Calculated properties

WRuIr2Pt (space group C2/m) by r²SCAN -> decomposition energy ΔE_d (compound minus competing phases) 28 meV atom⁻¹, crystal binding energy relative to isolated atoms 7.11 eV/atom, DOS(E_F) 0.60 per eV per atom
Li8LuScTi4Te13 (space group P3m1) by r²SCAN -> decomposition energy ΔE_d (compound minus competing phases) 43 meV atom⁻¹, DOS(E_F) 0.29 per eV per atom
CeCu2O4 (space group I41/a) by r²SCAN+U -> decomposition energy ΔE_d (compound minus competing phases) 61 meV atom⁻¹
Mn2SiO6 (space group Pnnm) by r²SCAN+U -> decomposition energy ΔE_d (compound minus competing phases) 66 meV atom⁻¹
Cu5Si3 (space group P21/m) by r²SCAN -> decomposition energy ΔE_d (compound minus competing phases) 51 meV atom⁻¹
Ti15CrAl16 (space group P4/mmm) by r²SCAN -> decomposition energy ΔE_d (compound minus competing phases) 13 meV atom⁻¹, DOS(E_F) 0.58 per eV per atom
NbVO5 (space group P42/m) by r²SCAN -> decomposition energy ΔE_d (compound minus competing phases) 175 meV atom⁻¹
PrYCr4Si4 (space group P4/mmm) by r²SCAN -> decomposition energy ΔE_d (compound minus competing phases) 5 meV atom⁻¹, DOS(E_F) 0.43 per eV per atom